Crystal & Case & Theory & Bader charge of N (one atom 1.0 Å from the defect's centre) [e] & Bader charge of N (one atom 2.0 Å from the defect's centre) [e] & Bader charge of N (one atom 2.2 Å from the defect's centre) [e] & Bader charge of N (one atom 2.5 Å from the defect's centre) [e] & Bader charge of Si (one atom 2.7 Å from the defect's centre) [e] & Bader charge of Si (one atom 2.8 Å from the defect's centre) [e] \\
\hline
β-Si₃N₄ & C–Hf defect pair (C_Si–Hf_Si), q = -2 & r²SCAN & -1.75 & -1.95 & -2.15 & -2.22 & 3.08 & 3.08 \\